{"formula": "orthorhombic Ba4CoFeN4", "sg": "Pnma, #62", "xc": "DFT-r2SCAN", "maximum magnetic moment on an individual atom [μ_B]": 2.48, "magnetisation μ_0M [T]": 0.00}
{"formula": "rhombohedral Gd16O21", "sg": "R3, #146", "xc": "DFT-r2SCAN", "remark": "the magnetic order is undecided", "maximum magnetic moment on an individual atom [μ_B]": 6.88, "magnetisation μ_0M [T]": 0.52, "min(E_non-FM) − E_FM [meV per magnetic atom]": -19.9}
{"formula": "rhombohedral MnMo6Ti", "sg": "R-3m, #166", "case": "double counting: fixed, kelvin: 600", "xc": "PBEsol+DMFT at 600 K with a fixed double counting, paramagnetic", "DMFT bandgap E_g in the PM phase [eV]": 0.0, "DMFT mass enhancement 1/Z": 1.30, "γ per formula unit (DMFT) [mJ/(mol K²)]": 18.3, "largest long-lived local moment along one axis in paramagnetic DMFT [μ_B]": 0.80, "largest instantaneous local magnetic moment along one axis from DMFT [μ_B]": 2.26}
{"formula": "HfCuSi", "sg": "Pnma", "case": "(013) surface", "xc": "DFT-r2SCAN", "work function φ [eV]": 4.21}